First-principles data

| Formula | Symmetry | Theory | Remark | Energy relative to the composition-weighted average of Sc$_2$Ti$_4$O$_{11}$ and Sb$_2$Ti$_4$O$_{11}$ in their C2/m forms [meV per atom] |
|---|---|---|---|---|
| ScSbTi$_4$O$_{11}$ | Cm, monoclinic | LDA+U | doubtful: it includes the strain energy of another functional's geometry | 10.78 |